Simulation summary

- V$_{2}$Ni$_{3}$Si (space group #166): r2SCAN shear modulus 128 GPa, Young's modulus 317 GPa, Poisson ratio 0.23, density 7.21 g/cm³, hydrostatic bulk modulus 198 GPa, universal anisotropy index 0.05
- Cs$_{2}$NpCl$_{4}$F$_{2}$ (space group #139): r²SCAN+U site moments (Np) 2.51 μB